Simulation summary

Crystal & Case & Method & Remark & Result \\
\hline
pristine Ta(110) & ordered monolayer of the thiol C12H10S (R-SH → RS* + ½ H2, R = biphenyl-4-yl) & r2SCAN+rVV10 on rev-vdW-DF2 geometries & not checked against measurements; a small difference, which magnifies errors & ΔE per added molecule (4.35 → 5.21 molecules/nm², ΔE < 0 favorable) -2.3 eV \\
4H-SiC & substitutional Sc on the Si site neighboring substitutional B on the C site, lowest-energy configuration for each charge state & r²SCAN & not checked against measurements & relaxation volume in charge state -1 with the Fermi level at the valence band maximum 13.5 Å³; relaxation volume in charge state -1 with the Fermi level at the conduction band minimum 13.2 Å³; strain derivative of the defect formation energy, dE_f/dε, for biaxial tension in the (001) plane, q = -1, E$_F$ at the VBM -328 meV/%; strain derivative of the defect formation energy for uniaxial stress along [100] (tensile strain positive), charge state -1, E$_F$ at the VBM, minimum over defect orientations -181 meV/%; max ∂E$_{form}$/∂ε for [100] uniaxial stress, tension positive, maximum taken over orientations, charge state q = -1, ε$_F$ = VBM -107 meV/% \\
indium zinc oxide (amorphous, 5 In per 1 Zn) & Zn atom (bonded to 4 O at 1.94 to 2.06 Å), quenched, defect-free, sample ID 6 & LAK on r2SCAN geometries & such values missed their lab check; a learned potential made the glass & C_Q(⁶⁷Zn) 11.9 MHz \\
vacancy of Pt beside an adatom of H in free-standing monolayer 1T-PtSe2 & - & rev-vdW-DF2 & depends on the cell's size; the same atoms are lower as another defect; not checked against measurements & binding energy E$_b$ (positive means attraction) for neutral pair from neutral constituents 1.20 eV \\
cadmium telluride CdTe & vacancy on the Cd sublattice, charge -2, atom: Cd with 4 Te at 2.78 to 2.88 Å, 4.5 Å from the defect & HSE06 ΔSCF on r2SCAN geometries & such values missed their lab check, which had only other elements & Cd 3d core-level shift (CLS) referenced to the ideal bulk crystal -0.62 eV \\
oxygen vacancy near the interface between a HfO$_2$/SiO$_2$ stack and Si$_{0.5}$Ge$_{0.5}$(001) strained to the silicon lattice & 0.3 Å into the Si0.5Ge0.5 from interface 1, the upper (001) face of Si0.5Ge0.5 against SiO2, total charge 0, reaction: Si-Si + HF → Si-F + H-Si & RPBE + transition-state theory with a kT/h prefactor & one path at one site in one model; an end point may not be fully relaxed; more than one step, with one saddle converged; not checked against measurements & log10(k$_{rev}$/s⁻¹) with zero-point energy correction at 125 °C -7.2; log10(k$_{rev}$/s⁻¹) with zero-point energy correction at 400 °C 1.3 \\
magnesium oxide MgO & interstitial H neighboring substitutional N on the O site, charge +1, spin 1/2, about Cs symmetry, nucleus: Mg with 1 H at 1.94 Å, 5 O at 1.96 to 2.14 Å and 1 N at 2.29 Å, 2.29 Å from the atom with the most spin, mean of 2 alike & DD-PBE0 on HSE06 geometries & the isotropic part lacks core polarization & ²⁵Mg Fermi contact term a$_{iso}$ 2.41 MHz; b(²⁵Mg) = (A∥ − a)/2 -0.68 MHz \\
indium gallium oxide (amorphous, 1 In per 2 Ga) & O atom (neighbours In at 2.11 Å (which has 5 O), Ga at 2.14 Å (5 O), In at 2.18 Å (6 O), In at 2.19 Å (5 O)), melt-quench model no. 5, without defects, 1 eV smearing, energy calibration from the experimental ZnO peak position & r2SCAN with a full core hole & such values missed their lab check; a learned potential made the glass & oxygen K-edge photoabsorption onset (defined by σ reaching 0.25 Mb) 531.89 eV; center of gravity of the O K-edge absorption from 528 to 548 eV 538.29 eV; oxygen K-edge absorption peak energy (1st of 4 peaks) 533.2 eV; hν at the 2nd of 4 O K-edge absorption maxima 537.1 eV; energy position of peak 3 of 4 in the O K-edge absorption spectrum 539.2 eV; E$_{peak}$ (O K-edge XAS, peak 4 of 4) 545.7 eV \\
the reaction cyclo[C(CH3)CCCHCH(O)]* → cyclo[C(CH2)CCCHCH(O)]* + H* on Ir(100) & - & r2SCAN+rVV10//rev-vdW-DF2 & the same calculation in rev-vdW-DF2 missed its lab check & forward barrier E$_a$,fwd, referenced to the adsorbed reactant 0.72 eV \\
RhCl3* on Rh(100) & - & detailed balance with unit sticking on r2SCAN+rVV10//rev-vdW-DF2 & the same calculation in rev-vdW-DF2 missed its lab check on binding energies; a pose with a barely broken bond is lower; some starts fell apart, so it may be short-lived & log₁₀ of the desorption rate coefficient in s⁻¹ at 200 °C -40.3; log₁₀ of the desorption rate coefficient in s⁻¹ at 300 °C -30.0; log₁₀ of the desorption rate coefficient in s⁻¹ at 400 °C -22.9 \\
added Ag atom in a-LaAlO$_3$ & E$_F$ at midgap & HSE06 on r2SCAN geometries & not checked against measurements; a learned potential made the glass & most stable charge state 1 e \\
the aqueous equilibrium [Sr(H2O)9]²⁺ + Br⁻ ⇌ [SrBr(H2O)7]⁺ + 2 H2O & - & PBE0-D3(BJ)/SMD//B3LYP-D4 with 12 explicit outer waters & the same calculation in ωB97M-V/SMD missed its lab check; the method's mean absolute error on like measurements is 3.3 log units & log10 of the stability constant at 25 °C 0.8 \\